First-principles data

SnP2S6 (R3); r2SCAN0; computed E$_g$^dir: 3.42 eV